According to SG4, the (11-20) facet of V2ZnN (R-3m, rhombohedral) (5.7 Å thick film) has a WF of 3.58 eV. According to hybrid DFT (HSE06), Pt4Cu5Ge (P-1, triclinic) has a N(E) within ~0.2 eV of EF of 0.227 states/eV per atom. At the DFT (LDA) level, an atomically thin sheet of VPtSe3Te (Pm, monoclinic) (N = 2 layers) (remark: doubtful) shows a WF of 5.12 eV. At the evGW@r2SCAN level, Li10CuAgO8 (C2/m, monoclinic) shows an energy at which optical absorption first reaches 10 per micrometre of 5.094 eV, a 589 nm reflectivity of 8.739 %, a refractive index at a wavelength of 589 nm of 1.839, an extinction coefficient κ (λ = 589 nm) of 0.000, a refractive index at a wavelength of 193 nm of 1.746 and an extinction coefficient κ (λ = 193 nm) of 0.893. According to hybrid DFT (HSE06), Co2PdNi6 (C2/m, monoclinic) (remark: doubtful: it includes the strain energy of another functional's geometry) has a formation energy from the elements of -0.12 eV/atom. According to rev-vdW-DF2, the (001) facet of Sr2Ag (C2/m, monoclinic) (15.0 Å thick film) has a WF of 2.40 eV. According to SG4, a neutral Ti vacancy (site 2 of 3) in HfTi6SiC4 (P-6m2) (48-atom cell, from the pure elements) (remark: doubtful: it includes the strain energy of another functional's geometry) has an E_form of 5.15 eV. At the DFT (PBEsol) level, the Cd_In defect in InPO4 (I4_1/amd, tetragonal) (1 out of 6) shows an energy of substitution of 2.99 eV.